Calculated properties

* near-interface Si dangling bond with three C neighbours in SiO2 on the polar 4H-SiC surfaces, 0.8 Å into the 4H-SiC from interface 1, the Si face, (0001), of 4H-SiC against SiO2, total charge 0, reaction: Si-H + H′2 → Si-H′ + HH′: RPBE (remark: one path at one site in one model; an end point may not be fully relaxed; the products have a lower arrangement; the same calculation in HSE06 missed its lab check) reverse barrier 2.51 eV
* (2×1)-reconstructed silicon (100) surface with one fluorine atom bonded to each dimer atom, one impact of a neutral 75 eV Ar atom, θi = 0°, aim point 0.1 Å off the centre of the largest gap between the top atoms, impact parameters 1.89 Å to Si (1.2 Å below the top) and 0.15 Å to Si (2.5 Å below the top), T = 0 K, at the instant of maximum force on the projectile: r²SCAN (remark: not checked against measurements; one trajectory, not a mean) potential energy (relative to the slab at rest and the projectile far away) 35.10 eV
* a-In–Ga–Zn–O with cation ratio In:Ga:Zn = 1:4:1, O atom (bonded to 2 Ga and 1 Zn; 1.63 Å from the defect) at an O vacancy holding two H (charge +2; as one H on metal and a hydroxyl; the missing O was bonded to 3 Ga and 1 Zn; nearest metals Ga at 1.8 Å, Ga at 2.0 Å, Ga at 2.4 Å, Zn at 2.7 Å and Ga at 3.5 Å): r²SCAN (remark: such values missed their lab check; a learned potential made the glass) quadrupole coupling C_Q of ¹⁷O 4.30 MHz, field-gradient asymmetry η 0.79
* amorphous In-Ga mixed oxide with a molar In-to-Ga ratio of 1:5, O atom (bonded to 3 Ga; 2.78 Å from the defect) at an O vacancy holding one H (charge -1; as H on metal; the missing O was bonded to 3 Ga; nearest metals Ga at 1.8 Å, Ga at 1.8 Å, Ga at 2.0 Å, Ga at 3.3 Å and Ga at 3.6 Å): r²SCAN (remark: such values missed their lab check; a learned potential made the glass; metals trap two of the electrons, and in HSE06 such forms are almost never as stable as charge +1) quadrupole coupling C_Q of ¹⁷O 4.65 MHz, field-gradient asymmetry η 0.27
* a-In–Ga–Zn–O with cation ratio In:Ga:Zn = 3:1:1, Zn atom (bonded to 4 O; to 5 O without the defect; 2.59 Å from the defect) at an O vacancy (charge 0; the missing O was bonded to 2 In, 1 Ga and 1 Zn; nearest metals Ga at 1.4 Å, In at 2.0 Å, In at 2.2 Å, Zn at 2.6 Å and Ga at 3.2 Å): r²SCAN (remark: such values missed their lab check; a learned potential made the glass; it may ionize in a larger cell) quadrupole coupling C_Q of ⁶⁷Zn -27.5 MHz, field-gradient asymmetry η 0.48
* polar orthorhombic HfO2 (space group 29) with cation-site Be at 3.12% and compensating O vacancies on 1.56% of the O sublattice, epitaxially strained to the (001) plane of the polar phase at 0% biaxial strain, in its own lowest-energy orientation, single Hf31BeO63 SQS: GGA-PBEsol (remark: not checked against measurements) shortest edge of the pseudocubic cell 5.033 Å, middle edge of the pseudocubic cell 5.033 Å, longest edge of the pseudocubic cell 5.229 Å
* cubic cadmium(II) telluride, point defect V_{Te}, net magnetization 1 μB (q = +1), 0 μB (q = 0): HISS (remark: one charge is never the lowest (negative U); such values missed their lab check) relaxation energy (charge +1, from the geometry of charge 0) 0.81 eV, relaxation energy (charge 0, from the geometry of charge +1) 1.19 eV
* Ti-doped polar orthorhombic Hf0.75Zr0.25O2 (Pca2₁) with Ti on 6.25% of cation sites, no applied stress, one quasirandom Hf23Zr7Ti2O64 supercell, single-domain homogeneous reversal by way of the T phase (P4_2/nmc): r²SCAN (remark: not checked against measurements) switching barrier 63.8 meV per formula unit, energy of the reversed state relative to the start, with the dopants left in place 1.4 meV per formula unit, spontaneous polarization (half the charge switched along c) 51.2 μC/cm²
* bilayer of GaSe-type Ga2SeTe (Te-Ga-Ga-Se from the bottom) on ZrSe2 midway between AbC AccA and AbC BaaB stacking, registry given bottom first, anions in caps, strained to a shared lattice constant a: r2SCAN+rVV10 (remark: not checked against measurements; rough, as the gap is nearly or fully closed) energy relative to AbC AccA stacking 23.86 meV per unit cell, interlayer spacing between the facing atomic planes 3.463 Å, electrostatic potential step (vacuum above minus below) -235.4 mV
* Mo3Al [Pm-3n], point defect Na_{Mo}, element-rich limits at μi = μi(pure element) or where a vacancy formation energy reaches zero, other compounds neglected: optB86b-vdW on r2SCAN geometries (remark: not checked against measurements) solution energy (Mo-rich, Na from bulk Na) 3.74 eV, solution energy (Al-rich, Na from bulk Na) 3.43 eV
* carborundum (SiC) [F-43m], undissociated screw dislocation with interstitial Li at its core,, Burgers vector 1/2⟨110⟩, line along ⟨110⟩, core structure: glide set, reconstructed with a double period, one defect per 12.3 Å of line: r²SCAN distance from Li to its nearest atom (in the bulk, charge +1) 1.89 Å, Löwdin charge of Li (in the bulk, charge +1) 0.78 e
* amorphous In-Ga mixed oxide with a molar In-to-Ga ratio of 3:1, In atom (bonded to 5 O; 3.85 Å from the defect) at interstitial H (charge -1; as H on metal; nearest metals In at 1.9 Å, In at 2.0 Å, Ga at 2.7 Å, In at 3.2 Å and In at 3.2 Å): r²SCAN (remark: such values missed their lab check, which had only other elements; a learned potential made the glass; usually not the lowest form at this charge; includes a lasting rearrangement of the glass; the sign means little, as η is near 1) quadrupole coupling C_Q of ¹¹⁵In -167 MHz, field-gradient asymmetry η 0.96
* oxygen interstitial (O_i) in a-In-Ga-Zn-O with In:Ga:Zn = 1:1:4, Fermi energy at EC, chemical potential set by ½O2: HISS (remark: a learned potential made the glass; not checked against measurements, and a related check on crystals missed) standard deviation over sites of the formation energy (charge -2) 0.39 eV
* gaseous YH(OiPr)2, name: hydridodiisopropoxoyttrium: G0W0@ωB97X-D3(BJ)//ωB97X-D3(BJ) (remark: not checked against measurements) binding energy of occupied level 7 (counted from the highest, with levels of like energy grouped) 14.7 eV, binding energy of occupied level 8 (counted from the highest, with levels of like energy grouped) 15.2 eV, binding energy of occupied level 9 (counted from the highest, with levels of like energy grouped) 16.0 eV, binding energy of occupied level 10 (counted from the highest, with levels of like energy grouped) 19.0 eV, binding energy of occupied level 11 (counted from the highest, with levels of like energy grouped) 22.4 eV, binding energy of occupied level 12 (counted from the highest, with levels of like energy grouped) 24.1 eV
* amorphous In-Zn mixed oxide with a molar In-to-Zn ratio of 1:2, O atom (bonded to 3 In; 2.98 Å from the defect) at an O vacancy holding two H (charge +2; as one H on metal and a hydroxyl; the missing O was bonded to 2 In and 2 Zn; nearest metals Zn at 1.9 Å, In at 2.4 Å, Zn at 2.7 Å, In at 2.7 Å and Zn at 3.1 Å): LAK on r2SCAN geometries (remark: such values missed their lab check; a learned potential made the glass) quadrupole coupling C_Q of ¹⁷O 4.27 MHz
* bare rutile TiO2(110), ligand transfer O* + BF3 → O-BF2* + F*, which hands F to a top Ti atom (originally bonded to 5 O), 1.15 nm² cell: RPBE//r2SCAN+rVV10 (remark: not checked against measurements; sensitive to the slab's thickness) adsorption energy before reaction (negative if bound) 0.21 eV, reaction energy (from the separated reactants to the product) -0.57 eV, reaction energy (from the separated reactants to the product, at the best site found) -0.50 eV
* product complex of the gas-phase ligand exchange Ru(C2H5)Cp(CO)2 + BCl3 → RuCpCl(CO)2 + BCl2CH2CH3, S = 0: ωB97X-D3(BJ) entropy at 298 K and 1 bar relative to the separated reactants -171.3 J/(mol K), total Hirshfeld charge on the first reactant's atoms 0.35 e
* reaction of Ru(cymene)(chd) with CH3 in the gas phase to form Ru(cyclo[C(CH(CH2)(CH3))CHCHC(CH3)CHCH])(chd) + CH4, chd: 1,3-cyclohexadiene, cymene: p-cymene: transition-state theory with Eckart tunneling on PW6B95-D3(BJ)//ωB97X-D3(BJ) (remark: not checked against measurements) log10 of the rate constant in cm³ molecule⁻¹ s⁻¹ (100 °C, high-pressure limit) -18.5, log10 of the rate constant in cm³ molecule⁻¹ s⁻¹ (200 °C, high-pressure limit) -17.6, log10 of the rate constant in cm³ molecule⁻¹ s⁻¹ (300 °C, high-pressure limit) -16.9, log10 of the rate constant in cm³ molecule⁻¹ s⁻¹ (400 °C, high-pressure limit) -16.3
* InSb (F-43m) at a substitutional C doping level of 2.3×10²⁰ cm⁻³ (Sb-site dopant fraction x = 1.56%), neutral dopants in a periodic supercell, lattice constants fixed at the undoped r2SCAN+rVV10 values, without SOC: r²SCAN (remark: not checked against measurements) Fermi level below the valence band edge (undoped host with as many holes in jellium) 0.127 eV
* wurtzite gallium mononitride, As_{N}-Fe_{Ga} complex, charge +1, spin 2, about C3v symmetry, nucleus: Fe with 3 N at 1.91 Å and 1 As at 2.30 Å, part of the defect and with the most spin: HSE (remark: may be spin-contaminated) net spin on the atom (in its Voronoi cell) 3.681 electrons, net s spin on the atom (in its PAW sphere) 0.024 electrons, net p spin on the atom (in its PAW sphere) 0.061 electrons, net d spin on the atom (in its PAW sphere) 3.534 electrons
* 2H-aluminium nitride, Zn_{Al}-V_{Al} complex, charge 0, spin 1, about Cs symmetry, nucleus: Al with 4 N at 1.84 to 1.89 Å, 1.89 Å from the atom with the most spin, mean of 2 alike: PBEsol on HSE06 geometries (remark: the ground state is unsure; may be spin-contaminated) quadrupole coupling eQVzz/h of ²⁷Al 4.28 MHz, net spin on the atom (in its Voronoi cell) 0.002 electrons
* gaseous MoO2(NH2)2, name: diamidodioxomolybdenum: binary-encounter-Bethe (BEB) theory on G0W0 levels//ωB97X-D3(BJ) (remark: not checked against measurements) electron-impact ionization rate coefficient (Maxwellian electrons, kT = 2 eV) 2.6e-16 m³/s, electron-impact ionization rate coefficient (Maxwellian electrons, kT = 3 eV) 2.3e-15 m³/s, electron-impact ionization rate coefficient (Maxwellian electrons, kT = 5 eV) 1.6e-14 m³/s, electron-impact ionization rate coefficient (Maxwellian electrons, kT = 10 eV) 8.5e-14 m³/s
* Si-C bond oxidation of Si(OH)2F-CH2SiH3 (cluster model for SiC or SiCO) by aqueous H2SO5, 3 additional explicit water molecules, 1 M preassociated etchant, stepwise oxidation: ωB97M-V/SMD//B3LYP-D4 (remark: this method missed its lab check; probably too high, as this functional overestimates saddles with a long O-O bond) electronic energy of the second transition state relative to the separated reactants (C-O forms, Si-C breaks, O-O breaks and 2 H transfers) 81.6 kJ/mol
* ZB gallium monoarsenide, point defect Ag_{Ga}: HSE (remark: this charge state isn't settled) distance from the Ag atom to its nearest neighbour, As (charge +1) 2.50 Å, displacement of the Ag atom from the lattice site (charge +1) 0.01 Å
* α-aluminum(III) oxide, F_{O}-F_{O} complex, charge +1, spin 1/2, about C2 symmetry, nucleus: Al with 4 O at 1.80 to 1.99 Å, with the most spin, mean of 2 alike: PBEsol on HSE06 geometries (remark: this charge is never the stable one; the isotropic part lacks core polarization) isotropic ²⁷Al hyperfine coupling a 593 MHz, axial ²⁷Al hyperfine coupling b (A∥ = a + 2b) 21.3 MHz
* amorphous Ga-Zn mixed oxide with a molar Ga-to-Zn ratio of 1:2, Zn atom (neighbours O at 1.82, 1.84 and 1.97 Å; nearest metal Zn at 2.75 Å; 2.13 Å from the defect) at an O vacancy (charge +2; the missing O was bonded to 2 Ga and 2 Zn; nearest metals Zn at 2.1 Å, Ga at 2.5 Å, Ga at 2.6 Å, Ga at 2.6 Å and Zn at 2.7 Å): LAK ΔSCF on r2SCAN geometries (remark: not checked against measurements; a learned potential made the glass; without the cell's charged background, about 0.2 eV higher per unit of positive charge) core-level Zn 2p binding-energy shift (relative to its element's mean in the defect-free film) 0.07 eV
* fluorinated monoclinic ZrO2(-111), with 18.0 F per nm², band of the Zr-F stretch of F bonded to two Zr (mixed with the antisymmetric Zr-F stretch of F bonded to three Zr; the higher in wavenumber of 2 such; 8 modes per cell), slab model with a cell area of 1.3 nm²: rev-vdW-DF2 mean length of the stretching bonds 2.035 Å
* a shorted capacitor of wurtzite Al0.67Sc0.33N (0001) on Mo(110) and under Ti-ended TiN(111), 8 cation planes thick, ordered alloy with zigzag chains of the rarer cation, bcc Mo and rock-salt TiN strained to fit the film, abrupt single-domain model, polarized toward the top interface: PBEsol on r2SCAN+rVV10 geometries (remark: the same calculation in HSE06 missed its lab check; the top electrode is strained by up to 5.6%) electron barrier (interface that the polarization points away from) 0.88 eV, electron barrier (interface that the polarization points toward) 1.50 eV, hole barrier (interface that the polarization points away from) 2.03 eV, hole barrier (interface that the polarization points toward) 1.41 eV
* tetragonal TiPbO3 [P4mm, No. 99], Er on the Pb site: HSE (remark: the host's gap is unsure; this method missed its lab check; 4f levels left out) transition level above valence band (+1/0) 2.85 eV, transition level below conduction band (+1/0) 0.26 eV
* a free-standing (101) film of 8 cation layers cut from non-polar orthorhombic (Pbcn) Hf0.5Zr0.5O2, indexed on a 4.9 × 5.7 × 5.2 Å cell, Hf and Zr in alternate planes, with 2 H2O taken up on each face per 41 Å² cell: r2SCAN+rVV10 (remark: not checked against measurements; it may have no barrier to the lower form; sensitive to the arrangement of H; only metastable; the k-mesh can miss a band edge) electron affinity (from the bulk band edge, face with the higher vacuum level) 1.91 eV, electron affinity (from the bulk band edge, face with the lower vacuum level) 1.79 eV
* gas-phase dissociative ionization e⁻ + SbCl2(NHtBu) → SbCl2 + NHtBu⁺ (rearranged) + 2 e⁻: B2GP-PLYP-D3(BJ)//ωB97X-D3(BJ) (remark: not checked against measurements) thermochemical threshold energy at 0 K 7.66 eV
* surface reaction Ru(CH2CHCHCH2)(CO)3_ads → Ru(CH2CHCHCH2)(CO)2_ads + CO_ads over Ru(0001): rev-vdW-DF2 (remark: this method missed its lab check; a ligand is bound by another atom than usual) activation barrier from the adsorbed reactant 0.70 eV